Computed values

## ZrO2 in the antipolar orthorhombic phase, space group Pbca (No. 61), +3% biaxial strain relative to the polar phase's (001) plane, lowest-energy orientation for this phase
r2SCAN+rVV10 results
Q_Bader(Zr), mean: 2.69 e
Q_Bader(O), mean: -1.34 e